## wurtzite AlN, substitutional zirconium impurity at the aluminum site paired with a substitutional calcium impurity at the aluminum site, net charge 0 e
r²SCAN results
remark: such values missed their lab check, which had only other elements
initial-state Al 2p core-level binding energy shift relative to the pristine crystal for an atom 3.8 Å from the defect center: 0.35 eV
initial-state Al 2p core-level binding energy shift relative to the pristine crystal for an atom 4.0 Å from the defect center: -0.18 eV
initial-state Al 2p core-level binding energy shift relative to the pristine crystal for an atom 4.2 Å from the defect center: -0.29 eV
Al 2p binding-energy shift from the defect-free crystal in the initial-state approximation (average of 2 atoms 4.5 Å from the defect center): 0.24 eV
Al 2p binding-energy shift from the defect-free crystal in the initial-state approximation (average of 2 atoms 4.6 Å from the defect center): -0.21 eV
initial-state Al 2p core-level binding energy shift relative to the pristine crystal for an atom 6.2 Å from the defect center: 0.40 eV

## alpha-Al2O3, substitutional yttrium impurity at the aluminum site paired with a substitutional magnesium impurity at the aluminum site, net charge -1 e
r²SCAN results
remark: such values missed their lab check, which had only other elements
initial-state Al 2p core-level binding energy shift relative to the pristine crystal for an atom 2.7 Å from the defect center: -0.61 eV
initial-state Al 2p core-level binding energy shift relative to the pristine crystal for an atom 2.9 Å from the defect center: -0.57 eV
Al 2p binding-energy shift from the defect-free crystal in the initial-state approximation (average of 2 atoms 3.6 Å from the defect center): -0.42 eV